crystal; case; theory; remark; shift of the electron barrier (positive if the effective work function rises) [eV]
interstitial O in a stack of monoclinic HfO2(010) between TiN(001) electrodes; 2.1 Å from the electrode's outer plane at interface 1, 9.4×10¹³ per cm²; r2SCAN; "one site in one model; the defect moves or rebonds away from this site; includes another atom's leaving its site; includes a wider rearrangement of the stack; only its sign was checked against measurements"; 0.59